Computed values

At the r2SCAN level, tetragonal Sr2IrPdN (P4/mmm) shows a volume of 21.8 Å3/atom.
At the r2SCAN level, tetragonal SrCu8Zn4 (I4/mmm) shows a calculated Eg of 0.00 eV.